First-principles data

compound, space group, system, method, lattice thermal conductivity κL of an individual 100 nm crystallite along the a axis [W/(m·K)], intragranular κ_lat along the b axis (grain size 100 nm) [W/(m·K)], intragranular κ_lat along the c axis (grain size 100 nm) [W/(m·K)]
SrAlH5, "Pbcm, #57", for T = 300 K, r²SCAN, 2.4, 3.0, 4.3
Pr2ZrS5, "Pnma, #62", for T = 300 K, r²SCAN, 1.5, 2.4, 1.9